Simulation summary

Task: estimate the DFT-PBEsol result for AuGa5Te8 (P-42m).
Answer: second-order elastic constant C13 24.71 GPa, second-order elastic constant C33 48.71 GPa, second-order elastic constant C44 21.02 GPa and Poisson's ratio (Voigt–Reuss–Hill average) 0.279

Q: What does DFT-PBEsol give for rhombohedral Sc2SbS (R-3m, rhombohedral)?
A: The second-order elastic constant C13 is 69.11 GPa, the second-order elastic constant C33 is 143.2 GPa, the second-order elastic constant C44 is 72.81 GPa, the Poisson's ratio (Voigt–Reuss–Hill average) is 0.257, the longitudinal sound speed in the polycrystalline material is 5.598 km/s and the polycrystalline shear wave velocity is 3.202 km/s.

Task: estimate the DFT-PBEsol result for Ti2Pd2Sn (R-3m).
Answer: second-order elastic constant C13 95.12 GPa, second-order elastic constant C33 242.3 GPa, second-order elastic constant C44 32.10 GPa, highest spin moment of any atom 0.566 μ_B, Poisson's ratio (Voigt–Reuss–Hill average) 0.414 and longitudinal sound speed in the polycrystalline material 4.613 km/s

Task: estimate the DFT-PBEsol result for tetragonal Sr5SSe4 (I4/mmm, tetragonal).
Answer: second-order elastic constant C13 15.41 GPa, second-order elastic constant C33 109.6 GPa, second-order elastic constant C44 22.23 GPa, Poisson's ratio (Voigt–Reuss–Hill average) 0.234, longitudinal sound speed in the polycrystalline material 4.404 km/s and polycrystalline shear wave velocity 2.594 km/s

Q: What does DFT-PBEsol give for Fe2Ge (P-62m)?
A: The second-order elastic constant C13 is 155.8 GPa, the second-order elastic constant C33 is 171.4 GPa, the second-order elastic constant C44 is 80.95 GPa, the highest spin moment of any atom is 2.282 μ_B, the Poisson's ratio (Voigt–Reuss–Hill average) is 0.362 and the longitudinal sound speed in the polycrystalline material is 5.460 km/s.

Task: estimate the HISS result for rhombohedral ZnHgMg2S4 (R3m, rhombohedral).
Answer: second-order elastic constant C13 44.75 GPa, second-order elastic constant C33 117.8 GPa, second-order elastic constant C44 19.86 GPa and Poisson's ratio (Voigt–Reuss–Hill average) 0.344

Q: What does DFT-PBEsol give for tetragonal InCu2Rh (I-4m2, tetragonal)?
A: The second-order elastic constant C13 is 150.5 GPa, the second-order elastic constant C33 is 202.8 GPa, the second-order elastic constant C44 is 73.27 GPa, the Poisson's ratio (Voigt–Reuss–Hill average) is 0.367, the longitudinal sound speed in the polycrystalline material is 4.730 km/s and the polycrystalline shear wave velocity is 2.169 km/s.

Task: estimate the DFT-PBEsol result for WFe2Al (P4/mmm).
Answer: second-order elastic constant C13 197.6 GPa, second-order elastic constant C33 340.5 GPa, second-order elastic constant C44 149.5 GPa, Poisson's ratio (Voigt–Reuss–Hill average) 0.297, longitudinal sound speed in the polycrystalline material 6.028 km/s and polycrystalline shear wave velocity 3.241 km/s

Task: estimate the rVV10 result for rhombohedral Na2ZrCl6 (sodium hexachlorozirconate) (R-3, rhombohedral).
Answer: second-order elastic constant C13 7.44 GPa, second-order elastic constant C33 22.06 GPa, second-order elastic constant C44 6.63 GPa and Poisson's ratio (Voigt–Reuss–Hill average) 0.267

Task: estimate the DFT-PBEsol result for hexagonal PbKP (P63mc, hexagonal).
Answer: second-order elastic constant C13 14.47 GPa, second-order elastic constant C33 32.06 GPa, second-order elastic constant C44 13.32 GPa and Poisson's ratio (Voigt–Reuss–Hill average) 0.248

Q: What does DFT-PBEsol give for tetragonal KCsS (P4/nmm, tetragonal)?
A: The second-order elastic constant C13 is 14.69 GPa, the second-order elastic constant C33 is 32.64 GPa, the second-order elastic constant C44 is 6.20 GPa, the Poisson's ratio (Voigt–Reuss–Hill average) is 0.315, the longitudinal sound speed in the polycrystalline material is 2.942 km/s and the polycrystalline shear wave velocity is 1.530 km/s.

Q: What does DFT-PBEsol give for trigonal CaSr2O3 (P-3m1, trigonal)?
A: The second-order elastic constant C13 is 59.50 GPa, the second-order elastic constant C33 is 183.2 GPa, the second-order elastic constant C44 is 67.91 GPa, the Poisson's ratio (Voigt–Reuss–Hill average) is 0.237, the longitudinal sound speed in the polycrystalline material is 6.297 km/s and the polycrystalline shear wave velocity is 3.697 km/s.

Task: estimate the rVV10 result for tetragonal CuFeO (P4/nmm, tetragonal) (remark: not the ground state).
Answer: second-order elastic constant C13 93.00 GPa, second-order elastic constant C33 92.82 GPa, second-order elastic constant C44 40.23 GPa, highest spin moment of any atom 3.068 μ_B and Poisson's ratio (Voigt–Reuss–Hill average) 0.362

Task: estimate the GAM result for tetragonal Al2CO (aluminum monoxycarbide) (I-42d, tetragonal).
Answer: second-order elastic constant C13 101.9 GPa, second-order elastic constant C33 256.6 GPa, second-order elastic constant C44 127.0 GPa and Poisson's ratio (Voigt–Reuss–Hill average) 0.250

Task: estimate the DFT-PBEsol result for rhombohedral PdPtCo3 (R3m, rhombohedral).
Answer: second-order elastic constant C13 135.0 GPa, second-order elastic constant C33 415.1 GPa, second-order elastic constant C44 94.62 GPa, highest spin moment of any atom 1.908 μ_B, Poisson's ratio (Voigt–Reuss–Hill average) 0.292 and longitudinal sound speed in the polycrystalline material 5.520 km/s

Task: estimate the DFT (r2SCAN) result for tetragonal ZnAuNi2 (P4/mmm, tetragonal).
Answer: second-order elastic constant C13 155.2 GPa, second-order elastic constant C33 226.0 GPa, second-order elastic constant C44 105.0 GPa, highest spin moment of any atom 0.396 μ_B, Poisson's ratio (Voigt–Reuss–Hill average) 0.331 and longitudinal sound speed in the polycrystalline material 4.673 km/s